Computed values

According to r²SCAN molecular dynamics, the recoil ejection of HfBr from the surface of hydroxylated monoclinic HfO2(001), with 7.6 bridging OH per nm², then modified (OH replaced by Br: 0.9 per nm²) (whole HfBr group kicked along the outward surface normal, 6 Hf–O bonds to the surface, group's Hf atom 2.44 Å below the topmost atom, 1.06 nm² cell, 0 K) (remark: not checked against measurements) has an outward kinetic energy left to the HfBr(OH)3 once it has escaped (estimated after a recoil of 17.27 eV) of 1.60 eV, an outward kinetic energy left to the HfBr(OH)3 once it has escaped (estimated after a recoil of 18.52 eV) of 3.83 eV and an outward kinetic energy left to the HfBr(OH)3 once it has escaped (estimated after a recoil of 30.86 eV) of 18.15 eV.